{"formula": "an O vacancy with 2 N in place of 2 O beside it near the interface of orthorhombic Hf0.5Zr0.5O2(100) on amorphous Al2O3", "case": "0.0 Å into the amorphous Al2O3 from interface 1", "xc": "HISS", "remark": "one site in one model; the defect moves or rebonds away from this site; includes a wider rearrangement of the stack; the same calculation in HSE06 missed its lab check", "trap energy above the o-Hf0.5Zr0.5O2 valence band maximum, 0/-1 transition [eV]": 5.54}
{"formula": "O vacancy close to the o-Hf0.5Zr0.5O2(100)/a-SiO2 heterointerface", "case": "5.7 Å into the amorphous SiO2 from interface 1", "xc": "TASK", "remark": "one site in one model; includes a wider rearrangement of the stack; the same calculation in HSE06 missed its lab check", "trap energy above the o-Hf0.5Zr0.5O2 valence band maximum, +2/0 transition [eV]": 3.11}